Simulation summary

compound; system; functional; remark; ΔG° at 25 °C [kJ mol⁻¹]
the aqueous conversion of [SiF(OH)4]⁻ (trigonal bipyramidal, singlet) to [SiOF(OH)2]⁻ (tetrahedral, singlet); balanced by liquid water; r2SCAN-D4/SMD//B3LYP-D4 with no outer waters; not checked against measurements; 6.4
aqueous conversion of [Mn(OH)2(H2O)3] (distorted trigonal bipyramidal, sextet) to [Mn(OH)2(H2O)] (trigonal planar, sextet); atom balance closed with H2O(liq); ωB97M-V/SMD//B3LYP-D4 with no outer waters; not checked against measurements; 27.1
aqueous conversion of [In(C6H5N3)(H2O)5]³⁺ (octahedral, singlet, ligand bound by 1 ring N, protonated at ring N) to [In(C6H5N3)(H2O)6]³⁺ (pentagonal bipyramidal, singlet, ligand bound by 1 ring N, protonated at ring N); "balanced by liquid water; ligand, in any protonation state: benzotriazole"; r2SCAN-D4/SMD//B3LYP-D4 with no outer waters; not checked against measurements; 14.5
aqueous conversion of [ReOF5(H2O)] (pentagonal bipyramidal, singlet) to [ReOF5] (octahedral, singlet); atom balance closed with H2O(liq); ωB97M-V/SMD//B3LYP-D4 with no outer waters; not checked against measurements; -3.4
aqueous conversion of [Sc(C2H5O7P2)(OH)(H2O)3]⁻ (distorted octahedral, singlet, ligand bound by 2 phosphoryl O, protonated at alcohol O and phosphoryl O) to [Sc(C2H5O7P2)(OH)(H2O)2]⁻ (octahedral, singlet, ligand bound by 3 phosphoryl O, protonated at alcohol O and phosphoryl O); "balanced by liquid water; ligand, in any protonation state: 1-hydroxyethane-1,1-diphosphonate"; LC-ωPBE-D3(BJ)/SMD//B3LYP-D4 with no outer waters; not checked against measurements; 8.4
change from six-coordinate octahedral [SiF₅(H₂O)]⁻ to five-coordinate trigonal bipyramidal [SiF₅]⁻ in water (both spin singlets); atom balance closed with H2O(liq); ωB97M-V/SMD//B3LYP-D4 with no outer waters; not checked against measurements; -6.5
aqueous conversion of [Ce(NH3)(OH)(H2O)6]²⁺ (distorted square antiprismatic, doublet) to [Ce(NH3)(OH)(H2O)4]²⁺ (octahedral, doublet); atom balance closed with H2O(liq); LC-ωPBE-D3(BJ)/SMD//B3LYP-D4 with no outer waters; not checked against measurements; -5.4
aqueous conversion of [Hf(HO2)(OH)(H2O)5]²⁺ (distorted dodecahedral, singlet, ligand bound by 1 O and 1 OH, protonated at coordinated O) to [Hf(HO2)(OH)(H2O)4]²⁺ (pentagonal bipyramidal, singlet, ligand bound by 1 O and 1 OH, protonated at coordinated O); "balanced by liquid water; ligand, in any protonation state: peroxide"; LC-ωPBE-D3(BJ)/SMD//B3LYP-D4 with no outer waters; not checked against measurements; -3.0
aqueous conversion of [Sr(H3SiO4)(H2O)6]⁺ (distorted dodecahedral, singlet, ligand bound by 1 O and 1 OH, protonated at O ×2 and coordinated O) to [Sr(H3SiO4)(H2O)7]⁺ (dodecahedral, singlet, ligand bound by 1 O, protonated at O ×3); "balanced by liquid water; ligand, in any protonation state: silicate"; r2SCAN-D4/SMD//B3LYP-D4 with no outer waters; not checked against measurements; 1.9
aqueous conversion of [Zn(C3H3NS)(H2O)5]²⁺ (octahedral, singlet, ligand bound by 1 ring N) to [Zn(C3H3NS)(H2O)4]²⁺ (trigonal bipyramidal, singlet, ligand bound by 1 ring N); "balanced by liquid water; ligand, in any protonation state: thiazole"; r2SCAN-D4/SMD//B3LYP-D4 with no outer waters; not checked against measurements; 13.8
aqueous conversion of [TiO(OH)4]²⁻ (distorted square pyramidal, singlet) to [Ti(OH)6]²⁻ (octahedral, singlet); atom balance closed with H2O(liq); LC-ωPBE-D3(BJ)/SMD//B3LYP-D4 with no outer waters; not checked against measurements; 30.5
aqueous conversion of [LaF4(H2O)3]⁻ (distorted pentagonal bipyramidal, singlet) to [LaF4(H2O)2]⁻ (octahedral, singlet); atom balance closed with H2O(liq); LC-ωPBE-D3(BJ)/SMD//B3LYP-D4 with no outer waters; not checked against measurements; -10.5
the aqueous conversion of [Cd(C4H4O6)(H2O)5] (capped trigonal prismatic, singlet, ligand bound by 1 alcohol OH and 1 carboxyl O, protonated at alcohol O and coordinated alcohol O) to [Cd(C4H4O6)(H2O)3] (octahedral, singlet, ligand bound by 1 alcohol OH and 2 carboxyl O, protonated at alcohol O and coordinated alcohol O); "balanced by liquid water; ligand, in any protonation state: L-tartrate"; LC-ωPBE-D3(BJ)/SMD//B3LYP-D4 with no outer waters; not checked against measurements; -24.0
aqueous conversion of [Hf(H2O)8]⁴⁺ (square antiprismatic, singlet) to [Hf(H2O)9]⁴⁺ (tricapped trigonal prismatic, singlet); atom balance closed with H2O(liq); ωB97M-V/SMD//B3LYP-D4 with no outer waters; not checked against measurements; 25.0
the aqueous conversion of [Zn(C2H3O3)(H2O)4]⁺ (octahedral, singlet, ligand bound by 1 alcohol OH and 1 carboxyl O, protonated at coordinated alcohol O) to [Zn(C2H3O3)(H2O)3]⁺ (trigonal bipyramidal, singlet, ligand bound by 1 alcohol OH and 1 carboxyl O, protonated at coordinated alcohol O); "balanced by liquid water; ligand, in any protonation state: glycolate"; r2SCAN-D4/SMD//B3LYP-D4 with no outer waters; not checked against measurements; 8.8
the aqueous conversion of [Zn(C5H8NO2)(H2O)4]⁺ (octahedral, singlet, ligand bound by 1 amine N and 1 carboxyl O) to [Zn(C5H8NO2)(H2O)3]⁺ (trigonal bipyramidal, singlet, ligand bound by 1 amine N and 1 carboxyl O); "balanced by liquid water; ligand, in any protonation state: L-prolinate"; LC-ωPBE-D3(BJ)/SMD//B3LYP-D4 with no outer waters; not checked against measurements; -3.4